Calculated properties

Crystal & Space group & Functional & Atomic volume [Å3/atom] \\
\hline
LiScSeTe & R3m & revM06 & 29.2 \\